Calculated properties

Mn2OS in R-3m (ferromagnetic (10-11) sheets with alternating magnetization) was studied in DFT (LDA), where its volume equals 12.3 Å³/atom.

In2Ga5P7 in R3m was studied in DFT-PBEsol, where its volume equals 21.6 Å³/atom.

Within SevenNet-0 (machine-learned potential), Pd3Ni5 in Pm ((001)-plane biaxial strain: +2.4%) is found to have an energy relative to the unstrained cell of 12.46 meV/atom and a mean in-plane stress, positive in tension of 6.512 GPa.

Within rev-vdW-DF2, SiSbBr in P3m1 is found to have a density of states within about 0.2 eV of the Fermi level of 0.351 states/eV per atom and a mean Fermi velocity of 4.512 10⁵ m/s.

Ca2RhNiIn2 in P21/m was studied in DFT-PBE, where its lattice constant a equals 7.277 Å, its lattice constant b equals 4.364 Å, its lattice constant c equals 8.246 Å and its β of the conventional cell equals 90.30 °.

Within DFT-PBEsol, CaCuP in P63/mmc (in the SrCuP lattice) is found to have a density of states within about 0.2 eV of the Fermi level of 0.169 states/eV per atom.

EuYRu4Al6 in P6/mmm (sheared by +1.5% between the [1-100] and [0001] axes) was studied in DFT-PBEsol, where its mean distance to the nearest neighbour equals 2.627 Å, its shortest distance from Eu to its first shell of neighbours equals 3.131 Å and its longest distance from Eu to its first shell of neighbours equals 3.393 Å.

IrCu2 in I4/mmm (-1.5% biaxial strain in the (110) plane) was studied in DFT-PBEsol (remark: doubtful), where its strain normal to the (110) plane equals 1.719 %.

Within DFT-PBEsol, HfGeO4 in I-4m2 is found to have a hole mass (harmonic mean over directions) of 3.711 m_e, a shear modulus (Hill average) of 60.30 GPa, a Young's modulus (Hill average) of 163.4 GPa, an elastic constant C11 of 330.0 GPa and an elastic constant C12 of 103.3 GPa.

LuTaO4 in P2/c was studied in DFT-PBE, where its mean distance from the Lu site to its 8 nearest neighbours equals 2.443 Å.

Within DFT-PBEsol, K2PtC2 in P-3m1 is found to have a volume of 23.4 Å³/atom.

Within DFT-PBE, Mg2Zn3O5 in R3m (under 2 GPa) is found to have a mean electron effective mass of 0.23 m_e.